Computed values

Sc2Cu4Be3 (Fmmm)
functional: r2SCAN
E_form: -0.24 eV atom⁻¹

CaSiP2 (I-42d)
functional: r2SCAN
EFG Vzz (P): 5.31 ×10²¹ V/m²
asymmetry parameter η of the P EFG tensor: 0.58